| formula | space group | system | theory | remark | result |
|---|---|---|---|---|---|
| Nb$_{4}$O$_{5}$ | No. 137 | Sn incorporated on the Nb sublattice ($\mathrm{Sn_{Nb}}$), 1 out of 16 | mBEEF | doubtful: a missing or small moment may come from starting with too little spin, or none | near-Fermi-level density of states (DOS, window half-width ≈ 0.4 eV) 0.287 states/eV per atom |
| CdMg$_{2}$Se$_{2}$Te | No. 36 | - | HSEsol | - | calculated minimum direct band gap 2.643 eV |
| HfTa2Ge2 | P4/mbm | (100) surface, 10.4 Å film | DFT-HSE06 | - | work function φ 4.4 eV |
| Mo$_{6}$WNb$_{2}$ (001) | No. 12 | 9.8-Å-thick slab | PBEsol+DMFT | - | maximum dynamically screened moment of a d shell in the paramagnetic state 0.139 Bohr magnetons; instantaneous d-shell moment (maximum over sites) 1.804 Bohr magnetons; mass enhancement factor 1.098 |
| Sn$_{2}$TiPb$_{3}$O$_{9}$ | No. 156 | In incorporated on the Pb sublattice ($\mathrm{In_{Pb}}$) (site 3 of 3), 1 out of 6 | vdW-DF-cx | doubtful | net μ$_{spin}$ per cell 0.440 Bohr magnetons; largest atomic spin magnetic moment 0.228 Bohr magnetons |
| MoNbTaP$_{3}$ | No. 38 | - | TASK | - | near-Fermi-level density of states (DOS, window half-width ≈ 0.2 eV) 0.269 states/eV per atom |
| AuNb (110) | No. 123 | 8.0-Å-thick slab | DFT-r2SCAN | - | surface energy 1.9 J/m2 |
| Zr$_{6}$CN$_{3}$ | No. 5 | - | DFT-r2SCAN | - | near-Fermi-level density of states (DOS, window half-width ≈ 0.4 eV) 0.371 states/eV per atom; arithmetic mean of the Voigt and Reuss shear moduli 118.2 GPa; Young's modulus (Voigt–Reuss–Hill average) 291.8 GPa; formation energy referenced to the Immm phases of Zr$_{3}$N$_{2}$ and Zr$_{3}$C$_{2}$ -19.97 meV/atom; ν$_{VRH}$ 0.235; v$_{L}$ (polycrystal) 7.141 km s⁻¹ |
| ScCuHfSe4 | Imma | Ag substituting for Cu, 1 in 4 | SCAN+rVV10 | doubtful: it includes the strain energy of another functional's geometry | energy of substitution 0.2 eV |
| Al$_{3}$B$_{4}$N$_{6}$As | No. 160 | - | SOGGA11 | doubtful: it includes the strain energy of another functional's geometry | heat of formation -0.7 eV per atom |
| ZrTeS$_{4}$ | - | two-dimensional crystal | HLE16 | - | CBM depth below vacuum 6.3 eV |
| W$_{2}$B$_{3}$ | No. 44 | - | AM05 | - | near-Fermi-level density of states (DOS, window half-width ≈ 0.4 eV) 0.271 states/eV per atom |
| RuLaBa$_{2}$S$_{6}$ | No. 225 | - | SevenNet-l3i5 (machine-learned potential) | not the ground state | largest normal-mode wavenumber at the simulation cell's Brillouin-zone center 406.6 1/cm |
| Nb$_{3}$Ca$_{2}$SrO$_{9}$ | No. 164 | - | optPBE-vdW | - | near-Fermi-level density of states (DOS, window half-width ≈ 0.4 eV) 0.255 states/eV per atom |
| GaAgMgSe$_{3}$ | No. 8 | - | DFT-PBEsol | - | bulk modulus B 54 GPa |
| Sn$_{2}$CuNi | No. 164 | In incorporated on the Sn sublattice ($\mathrm{In_{Sn}}$), 1 out of 18 | DFT-PBEsol | - | energy of substitution 0.3 eV |